| Compound | Symmetry | Case | Method | Remark | Result |
|---|---|---|---|---|---|
| monoclinic MgScZn3 | No. 11 | neutral Vac_Sc center, 40 atoms per supercell | DFT-r2SCAN | - | D(E) averaged from about 0.4 eV below to about 0.4 eV above EF 0.467 states/eV per atom |
| Nb2GaC MAX phase | - | S_C center, 1 out of 8 | DFT-PBEsol | - | D(E) averaged from about 0.4 eV below to about 0.4 eV above EF 0.450 states/eV per atom |
| TiSn3S4Te4 | C2/m | neutral Te interstitial, 36-atom cell | r2SCAN+D3(BJ) | - | D(E) averaged from about 0.4 eV below to about 0.4 eV above EF 0.382 states/eV per atom |
| B2 PdAl | - | - | AM05 | doubtful | D(E) averaged from about 0.4 eV below to about 0.4 eV above EF 0.335 states/eV per atom |
| ZrTi3V8 | P3m1 | Fe substituting for V (site 1 of 4), 1 in 24 | DFT-HSE06 | - | D(E) averaged from about 0.4 eV below to about 0.4 eV above EF 0.979 states/eV per atom |
| trigonal Ca3Cu2Zn2Sb4 | No. 164 | neutral Zn_Sb center (4-fold site), 44 atoms per supercell | r2SCAN+D3(BJ) | - | D(E) averaged from about 0.4 eV below to about 0.4 eV above EF 0.164 states/eV per atom |
| tetragonal Fe2Co | No. 139 | neutral Vac_Fe center, 27 atoms per supercell | DFT-PBEsol | - | D(E) averaged from about 0.4 eV below to about 0.4 eV above EF 0.707 states/eV per atom; spin polarization near the Fermi level -23.53 %; maximum site-projected spin moment 2.681 μB |
| AgTeCl2F4 | I4/mmm | - | r2SCAN-L | - | D(E) averaged from about 0.4 eV below to about 0.4 eV above EF 0.166 states/eV per atom |
| tetragonal Cr2Co | No. 139 | neutral Vac_Co center, 27 atoms per supercell | DFT-PBEsol | - | D(E) averaged from about 0.4 eV below to about 0.4 eV above EF 1.014 states/eV per atom |
| tetragonal CaLa2InO | No. 123 | neutral Ca_La center, 30 atoms per supercell | DFT-r2SCAN | - | D(E) averaged from about 0.4 eV below to about 0.4 eV above EF 0.508 states/eV per atom |
| orthorhombic PtCu3Zn4 | No. 51 | - | DFT-HSE06 | - | D(E) averaged from about 0.4 eV below to about 0.4 eV above EF 0.240 states/eV per atom |
| orthorhombic PtAgHg3Cu3 | No. 47 | - | DFT-r2SCAN | - | D(E) averaged from about 0.4 eV below to about 0.4 eV above EF 0.300 states/eV per atom |
| monoclinic Mo3Cu4Al4 | No. 8 | Au_Cu center (site 4 of 4), 1 out of 12 | HSE12s+SOC | - | D(E) averaged from about 0.4 eV below to about 0.4 eV above EF 0.361 states/eV per atom |
| VAu3 | Pm-3m | - | DFT (LDA) | doubtful | D(E) averaged from about 0.4 eV below to about 0.4 eV above EF 1.092 states/eV per atom |
| rhombohedral TiTaNb2C3 | No. 160 | neutral Ta_Ti center, 28 atoms per supercell | DFT-r2SCAN | - | D(E) averaged from about 0.4 eV below to about 0.4 eV above EF 0.424 states/eV per atom |
| hexagonal Pt2Si3 | No. 194 | Rh_Si center (6-fold site), 4.17% Rh doping | DFT-PBEsol | - | D(E) averaged from about 0.4 eV below to about 0.4 eV above EF 0.303 states/eV per atom |
| Ca3Ag2Al9 | C2/m | Hg substituting for Al (8-fold site), 1 in 18 | DFT (LDA) | - | D(E) averaged from about 0.4 eV below to about 0.4 eV above EF 0.282 states/eV per atom |
| orthorhombic Rh5Ga2Ge | No. 55 | - | DFT-r2SCAN | - | D(E) averaged from about 0.4 eV below to about 0.4 eV above EF 0.523 states/eV per atom |
| rhombohedral Ni3GaB | No. 166 | - | DFT-r2SCAN | - | D(E) averaged from about 0.4 eV below to about 0.4 eV above EF 0.526 states/eV per atom |
| monoclinic VB3 | No. 12 | - | DFT (LDA) | - | D(E) averaged from about 0.4 eV below to about 0.4 eV above EF 0.189 states/eV per atom |
| hexagonal Hf3Ti7Ga3Sb3 | No. 189 | In_Sb center, 1 out of 6 | WC | - | D(E) averaged from about 0.4 eV below to about 0.4 eV above EF 0.787 states/eV per atom |
| monoclinic TaW4Mo | No. 11 | - | DFT-PBEsol | - | D(E) averaged from about 0.4 eV below to about 0.4 eV above EF 0.420 states/eV per atom |
| orthorhombic La3Pt2Pd2Ge4 | No. 71 | - | rMS-RPBEl | - | D(E) averaged from about 0.4 eV below to about 0.4 eV above EF 0.652 states/eV per atom |
| trigonal Nb3V2C2N3 | No. 156 | neutral vanadium-on-Nb antisite (site 3 of 3), 40 atoms per supercell | r2SCAN+SOC | - | D(E) averaged from about 0.4 eV below to about 0.4 eV above EF 0.524 states/eV per atom |
| tetragonal BaSr3Ni2Bi2O12 | No. 115 | - | DFT-r2SCAN | - | D(E) averaged from about 0.4 eV below to about 0.4 eV above EF 0.131 states/eV per atom |
| trigonal HfTi3As2P2 | No. 156 | - | vdW-DF-cx | - | D(E) averaged from about 0.4 eV below to about 0.4 eV above EF 0.384 states/eV per atom |
| tetragonal W2Ir9Pt | No. 123 | neutral Vac_Ir center (site 4 of 4), 48 atoms per supercell | DFT-HSE06 | - | D(E) averaged from about 0.4 eV below to about 0.4 eV above EF 0.464 states/eV per atom |
| CrMn3S6 | R-3 | Ti substituting for Mn (site 2 of 2), 1 in 9 | DFT-r2SCAN | - | D(E) averaged from about 0.4 eV below to about 0.4 eV above EF 0.364 states/eV per atom; spin polarization near the Fermi level 90.70 %; total spin magnetic moment of the cell 24 μB; maximum site-projected spin moment 4.171 μB |
| cubic Ir2AuTe4 | No. 227 | - | r2SCAN+SOC | - | D(E) averaged from about 0.4 eV below to about 0.4 eV above EF 0.306 states/eV per atom |
| hexagonal Zr4InN3 | No. 194 | neutral In_i center, 48 atoms per supercell | DFT (LDA) | - | D(E) averaged from about 0.4 eV below to about 0.4 eV above EF 0.325 states/eV per atom |
| Ta3B4 | Immm | - | WC | - | D(E) averaged from about 0.4 eV below to about 0.4 eV above EF 0.271 states/eV per atom |
| orthorhombic Ta2Ni2GeSi | No. 26 | Al_Si center, 1 out of 4 | r2SCAN+SOC | - | D(E) averaged from about 0.4 eV below to about 0.4 eV above EF 0.564 states/eV per atom |